Calculated properties

1. perovskite cell of 8 SrHfO3 units with co-substitution of 1 Hf by Mg and 2 Sr by La, lowest-energy configuration found, zero stress, space group P1, pseudocubic axes with a ≤ b ≤ c: PBEsol (remark: not checked against measurements) cell parameter a 4.055 Å, cell parameter along the b axis 4.061 Å, c 4.061 Å, V_f.u. 66.87 Å^3, average inter-octahedral bond angle at the shared anions 154.3 deg, largest departure of a unit-cell angle from 90° 0.7 deg